Simulation summary

Si(100)-(2×1), with one H on each dimer atom, reaction Si-H* + TiBr4 → Si-TiBr3* + HBr, 1.18 nm² cell | optB88-vdW//r2SCAN+rVV10 (remark: not checked against measurements) | energy of the adsorbed products relative to the separated reactants: 0.78 eV | E(separated products) − E(separated reactants): 1.03 eV | reaction energy for desorption of the gaseous product: 0.26 eV
the gas-phase dissociative electron attachment e⁻ + SiH2MeCl → SiHMeCl + H⁻ | ωB97M-V//ωB97X-D3(BJ) (remark: not checked against measurements) | thermochemical reaction threshold ΔE(0 K): 3.20 eV
the gas-phase reaction In(CF3)Cl2 → In(CF3)Cl + Cl | a collision-limit estimate on CCSD(T)//PBE0-D3(BJ) (remark: not checked against measurements) | upper-bound log10 k(p→∞) at 200 °C, with k in s⁻¹: -23.2 | upper-bound log10 k(p→∞) at 300 °C, with k in s⁻¹: -16.2 | upper-bound log10 k(p→∞) at 400 °C, with k in s⁻¹: -11.3
the reaction Ta(N(CH3)2)3(NH)* + H* → Ta(N(CH3)2)2(NH)* + HN(CH3)2* on N-terminated ε-TaN(10-11) | rev-vdW-DF2 (remark: this method puts whole depositions too far uphill) | reaction energy at infinite separation of the adsorbed species: -0.02 eV
amorphous In-Zn oxide (In:Zn = 1:1), In atom (neighbours O at 2.13, 2.17, 2.18, 2.20, 2.21 and 2.58 Å; nearest metal Zn at 2.97 Å; 4.7 Å from the defect) at an O vacancy (charge +1; the missing O was bonded to 1 In and 2 Zn; nearest metals Zn at 1.7 Å, Zn at 1.9 Å, In at 2.1 Å, Zn at 3.4 Å and Zn at 3.5 Å) | r²SCAN (remark: a learned potential made the glass; this form is never the stable one in HSE06) | s-orbital spin population in the atom's PAW sphere: 0.001 electrons | α minus β p-electron population in the atom's PAW sphere: 0.000 electrons | d contribution to the atomic spin moment inside the PAW sphere: 0.000 electrons
Hf0.5Zr0.5O2 in the polar orthorhombic Pca2_1 structure with La replacing 12.5% and Ge replacing 6.25% of the cations, charge-balanced by vacancies on 3.12% of the O sites, zero stress, one Hf13Zr13La4Ge2O62 SQS supercell, coherent switching, oxygen moving across the cation planes, Pbcm pathway | LDA (remark: not checked against measurements; includes an atom's hop to another site) | barrier height for polarization switching: 178.8 meV per formula unit | relative energy of the reversed state (initial state = 0, dopants not redistributed): 27.4 meV per formula unit | switched charge density along c divided by two (P_s): 76.5 μC/cm²
lutetium-doped wurtzite Al0.83Sc0.17N (12.5% of cation sites), 0 GPa, one Al34Sc8Lu6N48 quasirandom supercell, spatially uniform +P to −P switching through P6_3/mmc | r2SCAN+rVV10 (remark: not checked against measurements) | barrier height for polarization switching: 125.4 meV per formula unit | relative energy of the reversed state (initial state = 0, dopants not redistributed): -0.3 meV per formula unit | switched charge density along c divided by two (P_s): 112.0 μC/cm²
the reaction CH3N(C)CH2* + O* → CH3N(C)CH* + OH* on W(110) | optB88-vdW//rev-vdW-DF2 (remark: not checked against measurements) | reaction energy at infinite separation of the adsorbed species: 0.92 eV
H2O adspecies on the Al termination of Al3Ta(110) | RPBE//rev-vdW-DF2 (remark: the same calculation in rev-vdW-DF2 missed its lab check on binding energies) | adsorption free energy in the harmonic approximation at 200 °C and 10 Pa: 0.82 eV | adsorption free energy in the harmonic approximation at 300 °C and 10 Pa: 1.03 eV | adsorption free energy in the harmonic approximation at 400 °C and 10 Pa: 1.24 eV
Zn at the Σ5 (210)[001] symmetric tilt grain boundary in fcc Ir, most stable site, one solute atom per 0.83 nm² | r²SCAN | shortest Zn–Ir interatomic distance involving the solute: 2.41 angstrom | Bader charge of the zinc solute: 0.60 e | zinc solute atomic volume from Voronoi analysis: 15.1 Å³
pristine Ru(0001), bis(cyclopentadienyl)cobalt adsorbed, 1.01 nm² supercell | transition-state theory on rev-vdW-DF2//r2SCAN+rVV10 (remark: this method missed its lab check on desorption) | Arrhenius activation energy of molecular desorption at 250 °C: 1.62 eV | log10 of the rate coefficient for molecular desorption in s⁻¹ at 150 °C: -2.4 | log10 of the rate coefficient for molecular desorption in s⁻¹ at 250 °C: 1.3 | log10 of the rate coefficient for molecular desorption in s⁻¹ at 350 °C: 3.8 | log10 of the rate coefficient for molecular desorption in s⁻¹ at 450 °C: 5.5
CH2C(O)CHCO adsorbed on Cu(111) | RPBE//rev-vdW-DF2 (remark: the same calculation in rev-vdW-DF2 missed its lab check) | energy of formation from CH4(g), H2O(g) and H2(g): 7.99 eV